According to r²SCAN molecular dynamics, the recoil ejection of SiHCl2 from the surface of HCl-treated Si(110) (starting termination of one H per top Si, uptake of 1.6 HCl per nm²) (kick along the outward normal to the group SiHCl2 as a whole, which has 1 Si-Si bond to the surface and whose Si lies 1.09 Å below the highest atom, 1.25 nm² cell at 0 K) (remark: not checked against measurements) has an outward kinetic energy left to the SiHCl2 once it has escaped (estimated after a recoil of 4.212 eV) of 0.12 eV.